Q: What does Meep, on r2SCAN give for Ru4Zr3Er (No. 229)?
A: The wire-grid polarisation extinction ratio for 365 nm light is 46.0 dB and the TM transmittance of the wire-grid polarizer at 365 nm is 61 %.

Q: What does Meep, on r2SCAN with the gap of HSE06 give for Al4Mg2Ca3Si4P2 (No. 12) (gap: HSE06, wavelength: 365, period: 100, width: 27, height: 150)?
A: The wire-grid polarisation extinction ratio for 365 nm light is 54.4 dB and the TM transmittance of the wire-grid polarizer at 365 nm is 66 %.

Q: What does Meep, on r2SCAN+U give for Pt3NiO4 (No. 65)?
A: The wire-grid polarisation extinction ratio for 365 nm light is 17.6 dB and the TM transmittance of the wire-grid polarizer at 365 nm is 71 %.

Task: estimate the Meep, on r2SCAN+rVV10 with the gap of G₀W₀@r2SCAN result for molybdenite (MoS2) (No. 194) (gap: G0W0, wavelength: 365, period: 100, width: 30, height: 150).
Answer: wire-grid polarisation extinction ratio for 365 nm light 46.6 dB and TM transmittance of the wire-grid polarizer at 365 nm 61 %

Task: estimate the Meep, on r2SCAN result for MoB4 (No. 194).
Answer: wire-grid polarisation extinction ratio for 365 nm light 25.3 dB and TM transmittance of the wire-grid polarizer at 365 nm 66 %

Task: estimate the Meep, on r2SCAN result for Re4NiOs5 (Amm2).
Answer: wire-grid polarisation extinction ratio for 365 nm light 45.9 dB and TM transmittance of the wire-grid polarizer at 365 nm 61 %

Task: estimate the Meep, on r2SCAN+U result for TiHfO2 (No. 44) (gap: own, wavelength: 365, period: 100, width: 30, height: 150).
Answer: wire-grid polarisation extinction ratio for 365 nm light 27.9 dB and TM transmittance of the wire-grid polarizer at 365 nm 65 %

Task: estimate the Meep, on r2SCAN with the gap of HSE06 result for GaInSrAs2 (No. 186).
Answer: wire-grid polarisation extinction ratio for 365 nm light 60.9 dB and TM transmittance of the wire-grid polarizer at 365 nm 57 %